When the gas-phase dissociative electron attachment e⁻ + PtCpMe3 → PtMe3 + Cp⁻ is calculated with PBE0-D3(BJ)//ωB97X-D3(BJ) (remark: not checked against measurements), the thermodynamic threshold energy at 0 K is 1.41 eV. When Y at the Σ13 (431)[-111] STGB in bcc Mo (Mo-site substitution at the site of greatest compression, GB area per solute 1.01 nm²) is calculated with r²SCAN (remark: this method missed its lab check), the energy change on moving the solute from a substitutional site in bulk Mo to the segregation site is 0.35 eV. When a bilayer of GaSe-type Ga2SSe (Se-Ga-Ga-S from the bottom) on GaSe in AbbA AccA stacking (registry given bottom first, anions in caps, strained to a shared lattice constant a) is calculated with optB86b-vdW (remark: not checked against measurements), the potential step ΔV (upper minus lower vacuum) is -264.7 mV. We ran r2SCAN+rVV10 on Sb-substituted 2H-MoS₂ (P63/mmc, 1% of S replaced, N_Sb = 3.7×10²⁰ cm⁻³) (periodically doped layered bulk, dopants neutral, r2SCAN+rVV10 cell kept as before doping) (remark: not checked against measurements) and found that its mean normal strain (εxx + εyy + εzz)/3 on freeing the cell is 0.066 %, its stress-free strain along c is -0.129 %, its fractional change in lattice spacing normal to c if the supercell were relaxed is 0.164 %, its linear lattice strain per unit dopant concentration is 1.79 Å3 and its calculated lattice-strain component of ΔEg upon doping is -0.010 eV. We ran LAK on r2SCAN geometries on an O atom (bonded to 3 Ga; 2.85 Å from the defect) at interstitial H (charge -1; as H on metal; nearest metals Ga at 1.6 Å, Ga at 2.1 Å, In at 3.1 Å, Ga at 3.3 Å and Ga at 3.4 Å) in amorphous In-Ga-Zn oxide (In:Ga:Zn = 1:4:1) (remark: such values missed their lab check; a learned potential made the glass; usually not the lowest form at this charge; includes a lasting rearrangement of the glass) and found that its ¹⁷O quadrupole coupling constant (C_Q) is 5.02 MHz. When a Zn atom (bonded to 5 O; 3.54 Å from the defect) at interstitial H (charge -1; as a hydroxyl; nearest metals Zn at 2.3 Å, Zn at 2.5 Å, Zn at 2.5 Å, Zn at 2.5 Å and In at 2.8 Å) in amorphous In-Zn-O with In:Zn = 1:5 is calculated with LAK on r2SCAN geometries (remark: such values missed their lab check; a learned potential made the glass; it may ionize in a larger cell; metals trap two of the electrons, and in HSE06 such forms are almost never as stable as charge +1; includes a lasting rearrangement of the glass), the ⁶⁷Zn C_Q is 11.9 MHz. When the reaction CH4* → CH3* + H* on Al/Co-terminated CoAl(110) precovered with 4.4 AlCl per nm² (0.91 nm² cell) is calculated with r2SCAN+rVV10//rev-vdW-DF2 (remark: the same calculation in rev-vdW-DF2 missed its lab check on clean surfaces' barriers; the slab's lower magnetic state isn't used), the ETS − E(separately adsorbed products) is 1.13 eV, the transition-state energy referenced to the vapor-phase reactant is 0.39 eV and the ETS(covered) − ETS(clean), both relative to the gas phase is 0.00 eV. We ran RPBE//r2SCAN+rVV10 on the reaction ZnEt2 → ZnEt* + Et* (dissociative adsorption) on clean (0001) surface of Ti (1.19 nm² surface cell) (remark: r2SCAN+rVV10 missed its lab check on barriers; its electronic state is in doubt; r2SCAN+rVV10's magnetism here may be an artefact) and found that its TS energy vs. separated reactants is -0.20 eV and its activation energy for the back reaction is 1.17 eV. When an unsupported (11-20) nanosheet of 10 cation layers taken from the wurtzite polymorph of AlN (P6_3mc) (4 H₂O adsorbed on each surface per 27 Å² cell) is calculated with r2SCAN+rVV10 (remark: not checked against measurements; some molecules are loosely bound and turn easily; sensitive to the arrangement of H; the k-mesh can miss a band edge), the χ (bulk CBM, two-surface average) is 1.06 eV. We ran r²SCAN on an ordered alloy with La substituting for 1 of 16 W atoms in W [Im-3m] (W₁₅La (Pm-3m), neutral cell, [100] uniaxial tension with lateral and shear stresses relaxed) and found that its volume change at 15% tensile strain is 5.6 %. When the reaction F* + H* → HF(g) (recombinative desorption) at two neighbouring top atoms (C-F and C-H) on (000-1) surface of 4H-SiC with H adsorbed on the remaining sites (0.98 nm² supercell) is calculated with HSE06-D3(BJ)//r2SCAN+rVV10 (remark: its electronic state is in doubt; its k-points omit Γ, so the gap may be too wide), the calculated band gap Eg of the thin slab with surface states at the transition-state geometry is 0.86 eV. We ran PBEsol on r2SCAN+rVV10 geometries on a superlattice of alternating (111) layers of perovskite CaTiO₃ and CaHfO₃ (2 then 2 cation planes, unstressed, s.g. Pc, a ≤ b ≤ c in pseudocubic axes) (remark: not checked against measurements) and found that its average Born effective charge of Ca along the a axis is 2.39 e, its average Z*bb(Ca) is 2.44 e, its mean calcium Born dynamical charge along c is 2.44 e, its average Born effective charge of Ti along the a axis is 6.40 e, its average Z*bb(Ti) is 6.37 e and its mean titanium Born dynamical charge along c is 6.37 e.